Calculated properties

Formula  Symmetry  Method  Result
chlorotrifluorosilane(2 0 1) surface  Cmc2₁  r2SCAN+rVV10  surface energy 0.11 J/m2
Nb₂SbO₆F(1 1 0) surface  Imma  r²SCAN  ionization potential 7.20 eV
Ba₂CaOsO₆  Fm-3m  r²SCAN  magnetic moment 0.20 μB/atom
pyrochlore gadolinium ruthenate  -  r²SCAN  shear modulus 92 GPa; Young's modulus 240 GPa